First-principles data

Sn16RhCu12Ca3O48 in P1 / HSE / density ρ 6.76 g/cm^3 / energy relative to competing phases 56 meV/atom
Ir3Hf5 in P63/mcm / r²SCAN / density ρ 16.24 g/cm^3 / energy relative to competing phases 18 meV/atom / E_coh 7.50 eV/atom / DOS(E_F) 0.87 per eV per atom
Heusler InNi2Mg / revTPSS / density ρ 7.55 g/cm^3 / DOS(E_F) 0.58 per eV per atom
Mn3TaHf2 in P63/mmc / r²SCAN / density ρ 11.67 g/cm^3 / energy relative to competing phases 12 meV/atom / E_coh 5.19 eV/atom / DOS(E_F) 0.75 per eV per atom
α-protactinium metal, non-spin-polarized / r²SCAN / density ρ 15.67 g/cm^3 / E_coh 6.37 eV/atom / DOS(E_F) 2.156 per eV per atom [lab value: Pa (I4/mmm): cohesive energy 606 kJ/mol, or 6.281 eV per atom (0 K); Pa (body-centred tetragonal, I4/mmm): density 15.37 g/cm³ (293 K, X-ray)]
TiLuGe in P4/nmm / r²SCAN / density ρ 8.19 g/cm^3 / energy relative to competing phases -53 meV/atom / E_coh 5.07 eV/atom / DOS(E_F) 0.40 per eV per atom
Ti3CrTe8 in C2/m / r2SCAN+rVV10 / density ρ 6.21 g/cm^3 / energy relative to competing phases 3 meV/atom / E_coh 3.93 eV/atom / DOS(E_F) 0.26 per eV per atom
AlCu4LaH in Pm, non-spin-polarized / r²SCAN / density ρ 7.09 g/cm^3 / E_coh 3.90 eV/atom / DOS(E_F) 0.432 per eV per atom
molybdenum(IV) telluride in Pmn21, non-spin-polarized / r2SCAN+D4 / density ρ 7.40 g/cm^3 / DOS(E_F) 0.207 per eV per atom [lab value: MoTe2 (P63/mmc): density 7.7 g/cm³]
UMg2Rh5 in I4/mmm / r²SCAN / density ρ 10.85 g/cm^3 / energy relative to competing phases 0 meV/atom / E_coh 5.12 eV/atom / DOS(E_F) 0.55 per eV per atom
Co4LaB in P6/mmm / GGA-PBEsol / density ρ 8.58 g/cm^3 / energy relative to competing phases 33 meV/atom / DOS(E_F) 1.07 per eV per atom
Cu7Pu2 in R-3m / r²SCAN / density ρ 11.18 g/cm^3 / energy relative to competing phases 8 meV/atom / E_coh 3.83 eV/atom / DOS(E_F) 0.79 per eV per atom
Sn9HfO20 in C2/m / r²SCAN / density ρ 7.14 g/cm^3 / energy relative to competing phases 11 meV/atom / E_coh 5.14 eV/atom
BiGa2Te in P4/mmm / GGA-PBEsol / density ρ 7.90 g/cm^3 / energy relative to competing phases 104 meV/atom / DOS(E_F) 0.41 per eV per atom
Th6MnTl2 in P-62m / revTPSS / density ρ 12.31 g/cm^3 / DOS(E_F) 0.87 per eV per atom
IrS4 in P21/c / r²SCAN / density ρ 5.31 g/cm^3 / energy relative to competing phases 54 meV/atom / E_coh 4.03 eV/atom / DOS(E_F) 0.45 per eV per atom
L12 ScAl3 in Pm-3m / r²SCAN / density ρ 3.06 g/cm^3 / energy relative to competing phases -83 meV/atom / E_coh 4.18 eV/atom / DOS(E_F) 0.30 per eV per atom [lab value: density 3.032 g/cm³ (X-ray density)]
Pd3Se2 in R32 / r²SCAN / density ρ 8.33 g/cm^3 / energy relative to competing phases 18 meV/atom / DOS(E_F) 0.38 per eV per atom
In3Rh in P42/mnm / r2SCAN+rVV10 / density ρ 8.49 g/cm^3 / energy relative to competing phases -36 meV/atom / E_coh 3.83 eV/atom / DOS(E_F) 0.19 per eV per atom
ZnYCsTe3 in Cmcm / r2SCAN+rVV10 / density ρ 5.21 g/cm^3 / energy relative to competing phases -20 meV/atom / E_coh 3.70 eV/atom [lab value: density 5.229 g/cm³ (orthorhombic, 153 K, calculated from X-ray cell)]
RhCoAs in Pnma / r²SCAN / density ρ 10.13 g/cm^3 / energy relative to competing phases 115 meV/atom / E_coh 4.60 eV/atom / DOS(E_F) 0.52 per eV per atom
Ba3Ge2B6O16 in P-1 / r²SCAN / density ρ 4.54 g/cm^3 / energy relative to competing phases -14 meV/atom / E_coh 6.26 eV/atom
Bi5Ba8S in I-4 / r²SCAN / density ρ 6.16 g/cm^3 / energy relative to competing phases 36 meV/atom / E_coh 3.51 eV/atom / DOS(E_F) 0.63 per eV per atom
Fe2La2Si2C in C2/m / r²SCAN / density ρ 5.92 g/cm^3 / energy relative to competing phases -18 meV/atom / E_coh 5.39 eV/atom / DOS(E_F) 0.23 per eV per atom